At the r2SCAN+rVV10 level, GdAlBr [P-3m1, No. 164] shows a ρ of 5.33 g cm⁻³, an energy relative to the most stable decomposition products of 76 meV/atom, an atomisation energy per atom of 4.37 eV atom⁻¹ and a DOS at EF of 0.32 per eV per atom. According to r²SCAN, V3Ni2Al13 [I4/mmm] has a ρ of 3.89 g cm⁻³ and an atomisation energy per atom of 4.19 eV atom⁻¹. At the r²SCAN level, EuMn2Sb2 [P-3m1, No. 164] shows a ρ of 6.16 g cm⁻³, an energy relative to the most stable decomposition products of -95 meV/atom, an atomisation energy per atom of 3.42 eV atom⁻¹ and a DOS at EF of 0.09 per eV per atom. According to r2SCAN+rVV10, Tl2CuBeCl6 [P-1] has a ρ of 4.72 g cm⁻³, an energy relative to the most stable decomposition products of 11 meV/atom and an atomisation energy per atom of 3.32 eV atom⁻¹. According to r²SCAN, AgPdF6 [P-1, No. 2] has a ρ of 5.14 g cm⁻³, an energy relative to the most stable decomposition products of 5 meV/atom and an atomisation energy per atom of 2.94 eV atom⁻¹. At the r2SCAN+rVV10 level, Na5Te3 [I4/m, No. 87] shows a ρ of 3.08 g cm⁻³, an energy relative to the most stable decomposition products of 68 meV/atom and an atomisation energy per atom of 2.62 eV atom⁻¹. According to r²SCAN, tetragonal Na2CoP2O7 has a ρ of 3.02 g cm⁻³, an energy relative to the most stable decomposition products of 10 meV/atom and an atomisation energy per atom of 5.03 eV atom⁻¹. At the r²SCAN level, YbAs2O4Cl [Pnc2, No. 30] shows a ρ of 6.02 g cm⁻³, an energy relative to the most stable decomposition products of -19 meV/atom, an atomisation energy per atom of 4.52 eV atom⁻¹ and a DOS at EF of 0.26 per eV per atom. According to r²SCAN, CsAlH2 [Cmcm, No. 63] has a ρ of 2.82 g cm⁻³, an energy relative to the most stable decomposition products of 3 meV/atom and an atomisation energy per atom of 2.50 eV atom⁻¹. According to r²SCAN, YThB4 [P6/mmm, No. 191] has a ρ of 7.84 g cm⁻³, an energy relative to the most stable decomposition products of 36 meV/atom, an atomisation energy per atom of 6.36 eV atom⁻¹ and a DOS at EF of 0.21 per eV per atom. At the r²SCAN level, Tm5Al3 [I4/mcm, No. 140] shows a ρ of 7.78 g cm⁻³, an energy relative to the most stable decomposition products of 14 meV/atom and a DOS at EF of 0.71 per eV per atom. According to r²SCAN, L12-ordered CoPt3 has a ρ of 18.44 g cm⁻³, an energy relative to the most stable decomposition products of -10 meV/atom, an atomisation energy per atom of 5.58 eV atom⁻¹ and a DOS at EF of 0.79 per eV per atom. At the r2SCAN+rVV10 level, MoBr2F [Pmmn, No. 59] shows a ρ of 4.70 g cm⁻³ and an atomisation energy per atom of 3.74 eV atom⁻¹. At the r²SCAN level, alpha-quartz BeF2 shows a ρ of 2.40 g cm⁻³, an energy relative to the most stable decomposition products of -2039 meV/atom and an atomisation energy per atom of 5.36 eV atom⁻¹. In experiments on BeF2 (amorphous), the density is 1.986 g/cm³ (298 K). In experiments on BeF2 (phase not stated), the cohesive energy is 5.13 eV per atom (heats of formation). According to r2SCAN+U, MnInO3 [P63/mmc, No. 194] has a ρ of 6.22 g cm⁻³ and an energy relative to the most stable decomposition products of 4 meV/atom. According to r2SCAN+U+rVV10, KMnCl3 [Pnma, No. 62] has a ρ of 2.73 g cm⁻³ and an energy relative to the most stable decomposition products of 7 meV/atom. In the lab, KMnCl3 (tetragonal perovskite) shows a density of 2.67 g/cm³ (flotation in toluene).